Simulation summary

## AgAlO2 (P63/mmc)
an optimally tuned hybrid (PBE-based, with a spin-orbit correction) results
calculated Eg^dir − Eg (optimally tuned hybrid): 1.20 eV

## Cs2CuAsSe4 (I-4)
an optimally tuned hybrid (PBE-based, with a spin-orbit correction) results
calculated Eg^dir − Eg (optimally tuned hybrid): 0.01 eV

## ZnHfN2 (P3m1)
an optimally tuned hybrid (PBE-based, with a spin-orbit correction) results
calculated Eg^dir − Eg (optimally tuned hybrid): 0.28 eV

## Be2Ge3As2Te (P-4m2)
an optimally tuned hybrid (PBE-based, with a spin-orbit correction) results
calculated Eg^dir − Eg (optimally tuned hybrid): 0.00 eV